Simulation summary

We ran r2SCAN on CaLa2IrO6 (space group Pc) and found that its formation energy per atom is -2.69 eV atom⁻¹.

When AgAlSiS4 (space group I-4, #82) is calculated with r2SCAN, the formation energy per atom is -0.84 eV atom⁻¹.

When Sn16Ge (space group Fd-3m, #227) (non-spin-polarized) is calculated with r2SCAN, the formation energy per atom is 0.04 eV atom⁻¹.

When HgNi3O4 (space group P-3m1) is calculated with r²SCAN+U, the formation energy per atom is -1.02 eV atom⁻¹.